## OH-terminated amorphous InGaZnO4 (6.9 OH nm⁻²), band of the Ga-O stretch of OH bonded to Ga (one mode per cell) at the reacting site before the step O-Si(SiCl3)Cl2* + H2O → O-Si(SiCl3)Cl(OH)* + HCl (earlier: Si2Cl6 binds at O-H and loses Cl as HCl; SiCl3 = trichlorosilyl), 1.2 nm² surface cell
PBEsol results
remark: not checked against measurements; one small patch, and a learned potential made the glass; rough, from few k-points
infrared intensity (per cell, summed over both in-plane directions): 92 km/mol